Computed values

GGA-PBEsol predicts that Al3AsSb2 (P3m1) ([0001], [1-100] shear strain component = +1.5%) has a theoretical lowest direct band-gap energy E_dir of 0.371 eV.